Simulation summary

| crystal | case | functional | remark | result |
|---|---|---|---|---|
| pristine Al(111) | surface Al atom (bonded to 9 Al, and to 2 O of the adsorbate; 0.1 Å above the adsorbate-free surface's top heavy atom) beside the adsorbed product of the step O2 → O* + O* (O2 dissociates at its O-O bond), θ = 0.91 nm⁻² | PBEsol ΔSCF on r²SCAN+rVV10 geometries | its lab check passed, but had no case like this; the product may have lower forms | Al 2p3/2 core-level binding energy relative to EF (calibrated against one experimental peak) 73.53 eV; Al 2p3/2 binding energy shift relative to the substrate peak 0.89 eV |
| clean α-Al₂O₃(0001) slab | surface Al atom (bonded to 3 O, and to C of the adsorbate; 0.3 Å above the adsorbate-free surface's top heavy atom) beside intact adsorbed BMe3, θ = 0.73 nm⁻² | PBEsol ΔSCF on r²SCAN+rVV10 geometries | its lab check passed, but had no case like this; its calibration, in a metal, may not carry over | Al 2p3/2 binding energy (referenced to the vacuum level of the adsorbate-free surface, calibrated to one measured line) 78.89 eV |
| pristine AlN (101̄0) facet | surface Al atom (bonded to 3 N, and to Cl of the adsorbate; level with the adsorbate-free surface's top heavy atom; Al-N 1.78 to 1.90 Å, Al-adsorbate Cl 2.29 Å; one of 2 alike) beside intact adsorbed TaCl5, θ = 1.08 nm⁻² | HSE06 ΔSCF on r²SCAN+rVV10 geometries | its lab check passed, but had no case like this; partly dissociated, with a bond stretched by over 18%; its calibration, in a metal, may not carry over; at best metastable, as a reacted form is lower | Al 2p3/2 binding energy (referenced to the vacuum level of the adsorbate-free surface, calibrated to one measured line) 77.80 eV |